Calculated properties

| Formula | Symmetry | Case | Theory | Remark | Substitution energy [eV] |
|---|---|---|---|---|---|
| 9R-BaRuO3 | R-3m | La substituting for Ba (site 2 of 2), 1 in 6 | AM05 | doubtful: it includes the strain energy of another functional's geometry | -0.78 |
| Sn₅Ge₈C | Cm, monoclinic | Si_Sn (site 5 of 5), 1 out of 15 | LDA | doubtful: it includes the strain energy of another functional's geometry | -0.24 |
| spinel ZnGa₂O₄ | Fd3̄m, cubic | Nb_Zn, 1 out of 4 | r²SCAN | - | 2.50 |
| In₃Ga₂As₂Sb₃ | C2, monoclinic | Se_As (next to 4 In), 1 out of 6 | SCAN+rVV10 | doubtful: it includes the strain energy of another functional's geometry | -0.04 |
| Mg₃TiZn₈ | P3m1, trigonal | Cd_Mg (next to 4 Mg and 12 Zn), 1 out of 9 | r2SCAN+SOC | doubtful: it includes the strain energy of another functional's geometry | 0.34 |
| Y₄CS₃ | I4/mmm, tetragonal | Cl_S (site 1 of 2), 1 out of 12 | LDA | doubtful: it includes the strain energy of another functional's geometry | 0.97 |
| Ni₆SiSb | P4/mmm, tetragonal | Ge_Sb, 1 out of 4 | MACE-MPA-0 (machine-learned potential) | - | -0.58 |
| chalcopyrite CuInTe₂ | - | Sc_Cu, 1 out of 8 | r²SCAN | doubtful | -0.66 |
| TiCu₃ | P6₃/mmc, hexagonal | Li_Cu, 1 out of 18 | HSE | doubtful: this method may have relaxed the cell to another structure than the given one | -0.02 |
| α-SnO | - | Tl_Sn, 1 out of 16 | HSE | doubtful: it includes the strain energy of another functional's geometry | 0.67 |
| CdZn₂S₂Te | Imm2, orthorhombic | Br_Te, 1 out of 5 | r²SCAN | doubtful: a missing or small moment may come from starting with too little spin, or none | 0.14 |
| Sn₃O₄ | P2₁/c, monoclinic | Pt_Sn (6-fold site), 1 out of 12 | BEEF-vdW | - | 3.84 |
| La₂Cu₂O₅ | Pbam, orthorhombic | Hf_Cu, 1 out of 8 | r²SCAN | doubtful | -6.51 |
| fischesserite (Ag₃AuSe₂) | - | Bi_Se, 1 out of 8 | GGA-PBEsol | - | 0.87 |
| WMo3Se7Te | P3m1 | Bi substituting for W, 1 in 4 | LDA | doubtful: it includes the strain energy of another functional's geometry | 4.87 |
| Zr₃GeN₂ | P6₃/mmc, hexagonal | Mo_Zr (3-fold site), 1 out of 18 | HSE | doubtful: it includes the strain energy of another functional's geometry | 2.16 |
| EuPtGe | P2₁3, cubic | Sr_Eu, 1 out of 8 | GGA-PBEsol | - | 0.19 |
| HgAl2SeTe3 | P1 | S substituting for Se, 1 in 5 | r²SCAN | - | -0.23 |
| Rb₂CdSnCl₆ | R3̄, rhombohedral | Ca_Rb, 1 out of 8 | GGA-PBEsol | doubtful | -0.28 |
| Ti₆MnIn₂ | P6̄2m, hexagonal | Hg_In, 1 out of 6 | r²SCAN | - | 0.49 |
| CoNiCuAl₃ | P4mm, tetragonal | Au_Ni, 1 out of 4 | r²SCAN | - | 1.07 |
| Ti5S4 | I4/m | N substituting for S, 1 in 12 | MACE-MPA-0 (machine-learned potential) | - | 0.53 |
| ZrPdSi | Pnma, orthorhombic | Li_Pd, 1 out of 8 | r2SCAN+rVV10 | doubtful: it includes the strain energy of another functional's geometry | 1.53 |
| YCu3Ga2 | P63/mmc | Si substituting for Ga, 1 in 12 | SG4 | doubtful: it includes the strain energy of another functional's geometry | -0.44 |